CrVO4 in I41md by r2SCAN+U+rVV10 → net magnetization 0.50 μB per atom
TeO<sub>3</sub> in Fd-3m by GGA-PBE → net magnetization 0.00 μB per atom
SnTa<sub>2</sub>Hf<sub>2</sub> in R-3m by r²SCAN → net magnetization 0.00 μB per atom
Ra3PbO in Pm-3m by r²SCAN → net magnetization 0.00 μB per atom